{"compound": "NbSe8Zr3", "space_group": "R-3m, #166", "method": "r2SCAN+D3(BJ)", "formation enthalpy [eV atom⁻¹]": -1.38}
{"compound": "AgO6SbSr2", "space_group": "I4/m, #87", "method": "TM", "formation enthalpy [eV atom⁻¹]": -1.89}
{"compound": "MoNbSiV", "space_group": "Ama2, #40", "method": "r2SCAN+SOC", "formation enthalpy [eV atom⁻¹]": -0.45}
{"compound": "Al2As5Sc4Se", "space_group": "P1, #1", "method": "r²SCAN", "formation enthalpy [eV atom⁻¹]": -1.16}
{"compound": "PtTe", "space_group": "P63/mmc, #194", "method": "PET-OMat-S (machine-learned potential)", "formation enthalpy [eV atom⁻¹]": -0.22}
{"compound": "RaAg2SnS4", "space_group": "I222", "method": "r²SCAN", "formation enthalpy [eV atom⁻¹]": -0.93}
{"compound": "ordered MoSi0.5Ge1.5", "space_group": "Cm, #8", "method": "PBEsol", "formation enthalpy [eV atom⁻¹]": -0.32}
{"compound": "Ni2Si6Ti", "space_group": "P-3m1, #164", "method": "PBEsol", "formation enthalpy [eV atom⁻¹]": -0.42}